When a (001) surface slab of Fe3Co4 (≈10-Å-thick layer, film plane {100} in the underlying cubic frame, outermost Co exchanged for Mn) is calculated with LDA, the density of states within about 0.2 eV of the Fermi level is 0.844 states/eV per atom, the spin polarisation near the Fermi level is -28.40 % and the largest spin moment on one atom is 3.529 μB.
When the (110) surface plane of TiFeCoGa (F-43m) (6.1-Å-thick slab) is calculated with PBEsol, the density of states within about 0.2 eV of the Fermi level is 1.065 states/eV per atom, the spin polarisation near the Fermi level is -33.24 % and the largest spin moment on one atom is 1.510 μB.
When the (101) surface plane of MgHf2Ir3 (P4/mmm) (9.0-Å-thick slab) is calculated with LDA, the density of states within about 0.2 eV of the Fermi level is 0.505 states/eV per atom.
We ran PBEsol on the (11-20) surface plane of CuAl3 (R-3m) (4.2-Å-thick slab) and found that its density of states within about 0.2 eV of the Fermi level is 0.434 states/eV per atom.
When the (010) surface plane of ZrPtGe (Pnma) (7.9-Å-thick slab) is calculated with v2-sregTM, the density of states within about 0.2 eV of the Fermi level is 0.670 states/eV per atom.
When the (101) surface plane of BaMgCu (P4/nmm) (7.8-Å-thick slab) is calculated with PBEsol, the density of states within about 0.2 eV of the Fermi level is 0.681 states/eV per atom.
We ran v2-sregTM on the (110) surface of TaW4Ir5 (P4/mmm) (7.8 Å film) and found that its density of states within about 0.2 eV of the Fermi level is 0.941 states/eV per atom.
When the (100) surface plane of LaPtInGa2 (P4/nmm) (8.8-Å-thick slab) is calculated with optB88-vdW, the density of states within about 0.2 eV of the Fermi level is 0.598 states/eV per atom.
When the (111) surface plane of L12 AgCu3 (Pm-3m) (6.4-Å-thick slab) is calculated with PBEsol (remark: doubtful: the k-mesh, or the interpolation on it, may be too coarse), the density of states within about 0.2 eV of the Fermi level is 0.583 states/eV per atom.
When Ti2Co3Al (Cmmm) is calculated with PBEsol, the density of states within about 0.2 eV of the Fermi level is 0.708 states/eV per atom, the spin polarisation near the Fermi level is 25.74 %, the shear modulus (Hill average) is 86.58 GPa, the Young's modulus (Hill average) is 224.6 GPa, the largest spin moment on one atom is 0.671 μB and the Poisson's ratio (Hill average) is 0.297.
We ran PBEsol on the (100) surface plane of SrPtGe3 (I4mm) (9.0-Å-thick slab) (remark: doubtful) and found that its density of states within about 0.2 eV of the Fermi level is 0.374 states/eV per atom.
We ran PBEsol on the (0001) surface plane of Pt3Al2 (P63/mmc) (6.5-Å-thick slab) (remark: doubtful) and found that its density of states within about 0.2 eV of the Fermi level is 0.361 states/eV per atom.
When the (100) surface plane of Sc5As4S (I4/m) (8.5-Å-thick slab) is calculated with HSE06, the density of states within about 0.2 eV of the Fermi level is 0.236 states/eV per atom.
We ran HSE06 on the (100) surface plane of YbCu2Si2 (I4/mmm) (5.9-Å-thick slab) and found that its density of states within about 0.2 eV of the Fermi level is 0.303 states/eV per atom.
We ran r2SCAN on Ti2Au2C (R-3m) and found that its density of states within about 0.2 eV of the Fermi level is 0.420 states/eV per atom.
When the (10-10) surface plane of Y2FeCo3 (P63/mmc) (8.8-Å-thick slab) is calculated with HISS (remark: doubtful: the cells may be in different spin or electronic states, so their differences needn't come from the stated change), the density of states within about 0.2 eV of the Fermi level is 0.293 states/eV per atom, the spin polarisation near the Fermi level is 45.85 % and the largest spin moment on one atom is 3.058 μB.
When a (0001) surface slab of Fe2Co3 (approximately 10 Å thick, {111} in cubic notation) is calculated with PBEsol (remark: not the ground state), the density of states within about 0.2 eV of the Fermi level is 1.376 states/eV per atom, the spin polarisation near the Fermi level is -57.90 % and the largest spin moment on one atom is 2.313 μB.
When a (110) surface slab of ScAuAgGa (ca. 9 Å thick, outermost silver exchanged for zinc) is calculated with LDA, the density of states within about 0.2 eV of the Fermi level is 0.509 states/eV per atom.
When the (001) surface plane of CaTcF6 (Fm-3m) (8.3-Å-thick slab) is calculated with HISS+SOC, the density of states within about 0.2 eV of the Fermi level is 0.695 states/eV per atom.
We ran r2SCAN on Nb3Rh (Fm-3m) and found that its density of states within about 0.2 eV of the Fermi level is 0.602 states/eV per atom and its mean Fermi velocity is 3.907 10⁵ m/s.
When the (11-20) surface plane of Ti4AuC2As (P-6m2) (4.6-Å-thick slab) is calculated with r²SCAN+SOC, the density of states within about 0.2 eV of the Fermi level is 0.590 states/eV per atom.
We ran r²SCAN+SOC on the (010) surface plane of ordered Ta0.5Nb0.5W3 (Imm2) (9.0-Å-thick slab) and found that its density of states within about 0.2 eV of the Fermi level is 0.624 states/eV per atom.
When the (11-20) surface plane of Sc4C2F (R-3m) (8.2-Å-thick slab) is calculated with HISS, the density of states within about 0.2 eV of the Fermi level is 0.464 states/eV per atom.
When MgCo3Al2 (P4/mmm) is calculated with PBEsol, the density of states within about 0.2 eV of the Fermi level is 0.465 states/eV per atom, the shear modulus (Hill average) is 106.2 GPa, the Young's modulus (Hill average) is 258.9 GPa, the elastic constant C11 is 272.2 GPa, the elastic constant C12 is 101.1 GPa and the elastic constant C13 is 97.59 GPa.